DFT results

Formula; Case; Theory; Remark; NQCC C_Q for ²H [MHz]; Quadrupolar asymmetry parameter η_Q
amorphous InGaZnO₄ (a-InGaZnO₄); "H atom (neighbours Ga at 1.63 Å (which has 3 O), In at 2.13 Å (5 O); nearest O at 2.70 and 2.80 Å) at an O vacancy holding one H (charge +1; as H on metal; the missing O was bonded to 2 In, 1 Ga and 1 Zn; nearest metals Ga at 1.7 Å, In at 2.4 Å, Zn at 2.6 Å, In at 2.8 Å and Zn at 3.2 Å)"; HSE06 on r2SCAN geometries; "such values missed their lab check, which had only other elements; a learned potential made the glass"; 0.073; 0.11